With HSE06, we obtain for an interstitial H atom close to the interface between SiO2 and 4H-SiC(1-100) (2.9 Å into the 4H-SiC from interface 1, bonded to 1 C + 1 Si at charge +1, bonded to 3 Si at charge -1) (remark: one site in one model) a net spin moment, q = +1 of 0.00 μ_B, a length of the shortest bond formed by the H atom, with C, charge state +1 of 1.092 Å and a q_IAO(H), charge state +1 of 0.11 e. Calculations on the reaction Ru(tmm)(CO)3 → Ru(tmm)(CO)2* + CO (Ru(tmm)(CO)3 = tricarbonyl(trimethylenemethane)ruthenium) at a full inhibitor layer of (dimethylamino)trimethylsilane (bound by SiMe3(NMe2) + H* → SiC3H9* + C2H7N; 3.0 per nm²), less one molecule per cell, on hydroxylated monoclinic ZrO2(-111) facet bearing 4.5 bridging OH groups per square nanometer (slab cell with a surface area of 1.33 nm²) with optB88-vdW//r2SCAN+rVV10 (remark: not checked against measurements; an unconfirmed saddle) yield a transition-state level, with the zero of energy at the separated reactants of 0.86 eV, an energy barrier with respect to the adsorbed state of 1.85 eV and a transition-state destabilization by the inhibitor (positive if raised), inhibited minus uninhibited surface at their respective best sites of 0.23 eV. Calculations on the reaction Si-C + HF → Si-F + H-C of one molecule with one Si-C bond in hydrogen-free a-SiOC containing 9 at.% carbon (Si42C10O64 cell) (for cleavage of one typical Si–C bond of length 1.89 Å, Si center bound to 2 O and 2 C, departing C bound to 4 Si, angles at C of 82°, 112° and 120° to the bond) with PBE0-D3(BJ) on r2SCAN+rVV10 geometries (remark: barely checked against measurements; the glass is a bond-switching model; probably about 0.2 eV too low, to judge by coupled cluster on molecules) yield an energy of the transition state with respect to the separated reactants (free molecule and glass) of 2.09 eV and an energy barrier relative to the most stable pre-reaction complex at the bond of 2.36 eV. Calculations on Al-terminated R-3c Al5Mo(10-11) with a flat, clean surface (cut with its top layer 0.32 Å above the next (Al) layer, termination variant 1, primitive surface cell) with LAK + Boltzmann transport (remark: the same calculation in r2SCAN missed its lab check on pure metals) yield a surface diffuseness 1 − p (0 = fully specular) of 0.894, a surface-scattering contribution to the resistivity–thickness product per surface, thick-film limit, averaged over current directions of 36.78 μΩ cm nm, a surface-scattering contribution to the resistivity–thickness product per surface, thick-film limit, current along [1-210] of 34.08 μΩ cm nm, a surface-scattering contribution to the resistivity–thickness product per surface, thick-film limit, current along [10-1-2] of 39.46 μΩ cm nm, a fraction of drift momentum lost in electron scattering, 1 - p, before relaxation (0 if specular) of 0.794 and a thickness-normalised excess resistivity Δρ·d for one surface of a thick film, 100% diffuse scattering of 41.14 μΩ cm nm. With rev-vdW-DF2, we obtain for the band of the twist of SiH2 bonded to Ge and Si (mixed with the rock of SiH3 bonded to Si; wag of SiH2 bonded to Ge and Si; one mode per cell) at the reacting site after the step Si2H6(g) → Si2H5* + H* (at the two atoms of one dimer (bare Si and bare Ge)) on otherwise H-covered Si(001)-2×1 (2.4 nm² cell) (remark: not checked against measurements; the product may have lower forms) an IR intensity per cell with the field normal to the surface of 4.9 km/mol. Calculations on an isolated pair of neutral Cu and Pt atoms (lowest electronic state found, classical scattering by the repulsive part of the potential, by centre-of-mass energy) with scalar-relativistic PBE0 (remark: not checked against measurements) yield a σ_m at 100 eV of 4.37 Å², a σ_m at 300 eV of 2.83 Å², a σ_m at 1000 eV of 1.63 Å² and a σ_m at 3000 eV of 0.922 Å². Calculations on an O atom (bonded to 2 Ga and 1 Zn; 3.38 Å from the defect) at interstitial H (charge +1; as a hydroxyl; nearest metals Ga at 2.4 Å, Ga at 2.5 Å, Ga at 2.5 Å, Zn at 2.6 Å and Zn at 2.7 Å) in amorphous GaZnO_x (Ga/Zn = 1/1) with r2SCAN (remark: not checked against measurements; a learned potential made the glass; without the cell's charged background, about 0.2 eV higher per unit of positive charge; with the core hole its sign may differ) yield an O 1s binding energy shift without final-state effects, relative to the O average in the defect-free film of 0.03 eV and a change in the atom's initial-state O 1s binding energy on introducing the defect of 0.20 eV. Calculations on an H atom (neighbours Zn at 1.66 Å (which has 3 O), In at 2.00 Å (4 O); nearest O at 2.69 and 2.78 Å) at an O vacancy holding one H (charge +1; as H on metal; the missing O was bonded to 3 In and 1 Zn; nearest metals Zn at 1.8 Å, In at 2.1 Å, In at 2.4 Å, In at 2.5 Å and Ga at 3.6 Å) in amorphous InGaZnO4 with HSE06 on r2SCAN geometries (remark: such values missed their lab check, which had only other elements; a learned potential made the glass) yield a ²H quadrupolar coupling constant (C_Q) of 0.073 MHz and a quadrupole asymmetry parameter η of 0.06. With rev-vdW-DF2, we obtain for (CH3)3CN-precovered Mo(110) (1.7 (CH3)3CN per nm²) with adsorbed BH3 (lateral cell area: 1.75 nm²) (remark: this method missed its lab check on clean surfaces; the clean surface's cell may differ in width) a ΔE_ads relative to the clean surface (positive = weaker adsorption) of -0.05 eV. Calculations on an isolated He⁰–Ca⁰ atom pair (lowest electronic state found, relative to the separated-atom limit) with scalar-relativistic CCSD(T) (remark: not checked against measurements) yield a potential energy of interaction with the atoms 1.2 Å apart of 9.133 eV, a potential energy of interaction with the atoms 1.3 Å apart of 6.342 eV, a potential energy of interaction with the atoms 1.4 Å apart of 4.421 eV, a potential energy of interaction with the atoms 1.5 Å apart of 3.117 eV, a potential energy of interaction with the atoms 1.6 Å apart of 2.241 eV and a potential energy of interaction with the atoms 1.8 Å apart of 1.261 eV. With LC-ωPBE-D3(BJ)/SMD//B3LYP-D4, we obtain for the aqueous cleavage of the Si-O bond of Si(SiH3)3-OH (a cluster model of silicon) by HF with H3O⁺ (direct mechanism with no adduct intermediate, 3 additional explicit waters, preformed etchant complex at 1 mol/L) (remark: this method missed its lab check) an overall free-energy barrier ΔG‡ (25 °C, largest climb from the reactants or any earlier minimum) of 47.7 kJ mol⁻¹ and a log10 of the per-bond transition state theory rate in s⁻¹ at 25 °C with 1 M preformed etchant complex of 4.4. With r2SCAN, we obtain for S substituting for Sc at the coincidence interface of Al3Sc(111) with Ta-terminated WC-type TaN(0001) (substituting for Sc 0.6 Å from the interface plane, one solute atom per 0.87 nm², matched at 1:4 surface cells, rotated by 0°, TaN strained by -1.6% and -1.6%) (remark: not checked against measurements; an idealized interface, with no sites tried inside the TaN) a segregation energy relative to a substitutional site in bulk Al3Sc (negative = favorable segregation) of -1.47 eV.